- ordered Hf0.25Zr0.75Se2 (P-3m1), atomically thin sheet, layer count 2: PBE0@PBE ionization potential (IP) 6.3 eV
- CdZnSSe (R3m), (11-20) face, thickness t = 12.0 Å: optB86b-vdW ionization potential (IP) 5.8 eV